First-principles data

DFT-r2SCAN run on ordered Cs0.5Rb0.5GeBr3 (R3) finished: E_f = -1.21 eV/atom
rev-vdW-DF2 run on (CF4)(ClF3) (Cm) finished: E_f = -1.36 eV/atom
DFT-r2SCAN run on barium platinum phosphide (BaPtP) (P63/mmc) finished: E_f = -1.18 eV/atom
DFT-r2SCAN run on potassium niobium oxide (K2Nb2O5) (P4/mmm) finished: E_f = -2.48 eV/atom
r2SCAN+D4 run on Zn2SeCl2 (I-4m2) finished: E_f = -1.16 eV/atom
DFT-r2SCAN run on lanthanum cobalt germanide (LaCoGe2) (Cmcm) finished: E_f = -0.64 eV/atom
r2SCAN+D4 run on Cu2GeTe3 (Imm2) finished: E_f = -0.10 eV/atom; vs experiment: Cu2GeTe3 (phase not stated): formation enthalpy -92 kJ/mol (298 K, EMF)
DFT-r2SCAN run on InHS2 (Pmn21) finished: E_f = -0.53 eV/atom
r2SCAN+rVV10 run on BaSr2PbSe4 (Pmmm) finished: E_f = -1.94 eV/atom
r2SCAN+rVV10 run on yttrium gallium carbide (Y3GaC) (Pm-3m) finished: E_f = -0.61 eV/atom
DFT-r2SCAN run on lithium terbium manganese nitride (LiTbMnN2) (P3m1) finished: E_f = -1.06 eV/atom
DFT-r2SCAN run on Fe4ZnB4 (P-4m2) finished: E_f = -0.21 eV/atom
rev-vdW-DF2 run on rhombohedral CuI (R-3m) finished: E_f = -0.14 eV/atom; vs experiment: CuI (F-43m): formation enthalpy -67.9 kJ/mol (298.15 K)
vdW-DF-cx run on sodium tin antimonide (NaSn2Sb2) (R-3m) finished: E_f = -0.15 eV/atom
DFT-r2SCAN run on Pb3O4 (Pbam) finished: E_f = -1.13 eV/atom; vs experiment: Pb3O4 (tetragonal, P42/mbc): formation enthalpy -734.7 kJ/mol (298 K)
r2SCAN+rVV10 run on BaSrNH (P3m1) finished: E_f = -0.76 eV/atom
r2SCAN+rVV10 run on rubidium copper tantalum selenide (Rb2CuTaSe4) (Fddd) finished: E_f = -1.11 eV/atom
DFT-r2SCAN run on Li-Fe-Al compound LiFeAl2 (P4/mmm) finished: E_f = -0.18 eV/atom
r2SCAN+rVV10 run on Zn(IO3)Cl (R3) finished: E_f = -0.78 eV/atom
DFT-r2SCAN run on K2HgP2O7 (C2/c) finished: E_f = -2.13 eV/atom
DFT-r2SCAN run on Ba-Pt-Cd-In compound BaPtCdIn2 (I4mm) finished: E_f = -0.60 eV/atom
DFT-r2SCAN run on AgCdVO4 (Cm) finished: E_f = -1.71 eV/atom
DFT-PBEsol run on Ca-La-Pb compound CaLaPb (I4/mmm) finished: E_f = -0.54 eV/atom
DFT-r2SCAN run on NaN (Immm) finished: E_f = -0.09 eV/atom
r2SCAN+D4 run on mercury tantalum selenide (Hg3Ta2Se4) (R-3m) finished: E_f = -0.62 eV/atom
DFT-r2SCAN run on calcium tin selenide (CaSnSe2) (R-3m) finished: E_f = -1.32 eV/atom
r2SCAN+rVV10 run on BaC4O4 (I4/mcm) finished: E_f = -1.29 eV/atom
vdW-DF3-opt2 run on Ca2IClF2 (P4mm) finished: E_f = -3.15 eV/atom
DFT-r2SCAN run on lithium barium tantalum oxide (Li2BaTa2O7) (I4/mmm) finished: E_f = -3.03 eV/atom
DFT-r2SCAN run on ordered Sr0.5Ca0.5H (R-3m) finished: E_f = -0.24 eV/atom
DFT-r2SCAN run on sodium lithium gold selenide (Na2LiAuSe2) (Ibam) finished: E_f = -1.03 eV/atom
r2SCAN+rVV10 run on lutetium yttrium sulfide (LuYS3) (Imm2) finished: E_f = -2.36 eV/atom